Sc<sub>2</sub>CoAg [#123] by r2SCAN meta-GGA => a-axis lattice constant 3.221 Å, unit cell dimension c 6.855 Å, density 5.992 g/cc, average nearest-neighbor distance 2.795 Å, minimum distance from Co to its nearest neighbors 2.735 Å, maximum distance from Co to its first-shell neighbors 2.735 Å